Simulation summary

Within SevenNet-0 (machine-learned potential), the (100) surface of HfSi4C5 (I-4) (7.1 Å film) is found to have a surface energy σ of 3.36 J/m².
Within MACE-MPA-0 (machine-learned potential), the (100) face of WMoSi₄ (C2/m, No. 12) (t_film = 15.8 Å) is found to have a surface energy σ of 2.22 J/m².
The (11-20) face of InGa₃As₂Sb₂ (P3m1, No. 156) (t_film = 8.6 Å) was studied in r2SCAN meta-GGA, where its surface energy σ equals 0.37 J/m².
Within GGA-PBE, the (100) face of Sr₂Ca₂SiGe (Pmn2₁, No. 31) (t_film = 7.4 Å) (remark: doubtful: it includes the strain energy of another functional's geometry) is found to have a surface energy σ of 0.76 J/m².
Within GGA-PBE, the (11-20) surface of GaAlN2 (P3m1) (9.5 Å film) is found to have a surface energy σ of 1.90 J/m².
The (100) face of zirconium titanate (Pmn2₁, No. 31) (t_film = 7.8 Å) was studied in r2SCAN meta-GGA (remark: doubtful: it includes the strain energy of another functional's geometry), where its surface energy σ equals 0.54 J/m².
Within rSCAN, the (11-20) face of Ga₂AlP₂As (P3m1, No. 156) (t_film = 5.9 Å) (remark: doubtful: it includes the strain energy of another functional's geometry) is found to have a surface energy σ of 0.92 J/m².
Within GGA-PBEsol, the (110) face of niobium monophosphide (I4₁md, No. 109) (t_film = 7.0 Å) is found to have a surface energy σ of 2.51 J/m².
The (110) face of Zr₂CN (P4/mmm, No. 123) (t_film = 4.6 Å) was studied in PET-MAD-S 1.6 (machine-learned potential), where its surface energy σ equals 1.82 J/m².
Within GGA-PBEsol, the (11-20) surface of AlB4As5 (R3m) (3.5 Å film) is found to have a surface energy σ of 0.84 J/m².
The (11-20) face of LiBaBi (P-6m2, No. 187) (t_film = 7.3 Å) was studied in PBE+rVV10L (remark: doubtful: it includes the strain energy of another functional's geometry), where its surface energy σ equals 0.72 J/m².
Within GGA-PBEsol, the (111) face of Be₃Mn (Pm-3m, No. 221) (t_film = 9.3 Å) is found to have a surface energy σ of 2.74 J/m².
The (100) face of copper(I) gallium oxide (Pna2₁, No. 33) (t_film = 5.3 Å) was studied in BLYP (remark: doubtful: it includes the strain energy of another functional's geometry), where its surface energy σ equals 0.56 J/m².
Within PET-MAD-S 1.6 (machine-learned potential), the (110) face of BeZnO₂ (I-42d, No. 122) (t_film = 4.5 Å) is found to have a surface energy σ of 1.32 J/m².
Within GGA-PBE, the (110) face of rock-salt titanium(III) nitride (t_film = 4.5 Å) is found to have a surface energy σ of 2.80 J/m².
The (100) face of MnVO₄ (Cmmm, No. 65) (t_film = 12.6 Å) was studied in PET-OMat-S (machine-learned potential), where its surface energy σ equals 0.76 J/m².
Within GGA-PBE, the (110) face of chalcopyrite AISe (I-42d, No. 122) (t_film = 6.6 Å) is found to have a surface energy σ of 0.27 J/m².
The (010) face of In₃Ga₂P₃As₂ (Cm, No. 8) (t_film = 8.3 Å) was studied in r2SCAN meta-GGA (remark: doubtful: it includes the strain energy of another functional's geometry), where its surface energy σ equals 0.65 J/m².
Within PET-MAD-S 1.6+D3(BJ) (machine-learned potential), the (11-20) face of wurtzite zinc monosulfide (P6₃mc, No. 186) (t_film = 7.6 Å) is found to have a surface energy σ of 0.65 J/m².
In the lab, Cu (Fm-3m) shows a mean surface energy of 1.725 J/m² (crystal-vapor). The (110) face of fcc copper (t_film = 7.6 Å) was studied in GGA-PBEsol, where its surface energy σ equals 1.90 J/m².
Within GGA-PBEsol, the (11-20) surface of InAl3N4 (P3m1) (8.0 Å film) is found to have a surface energy σ of 1.81 J/m².
Within GGA-PBEsol, the (001) surface of Sc2InN3 (Immm) (14.4 Å film) is found to have a surface energy σ of 2.76 J/m².
Within GGA-PBEsol, the (010) face of HfPdSi (Pnma, No. 62) (t_film = 5.8 Å) is found to have a surface energy σ of 2.52 J/m².
Within r2SCAN meta-GGA, the (11-20) surface of MgZr (R-3m) (10.6 Å film) is found to have a surface energy σ of 1.43 J/m².